Calculated properties

| crystal | symmetry | system | method | substitution energy [eV] |
|---|---|---|---|---|
| Al3AsGa3Sb5 | Pm, monoclinic | In-on-Ga substitution (site 1 of 3), sublattice concentration 1/6 | r2SCAN | 0.03 |